Simulation summary

TON-framework SiO2 containing 9 –CF2– bridges by PBE perturbation theory for the electronic part and Born charges, with r2SCAN-D4 force constants → static permittivity 3.82